Task: estimate the r²SCAN+rVV10 result for HfCl4 adsorbed on a full inhibitor layer of butanal (bound by butanal → C4H7O* + ½ H2; 4.0 per nm²) on bare W(110) (1.48 nm² cell) (remark: not checked against measurements).
Answer: molecular adsorption energy (negative if bound) -0.46 eV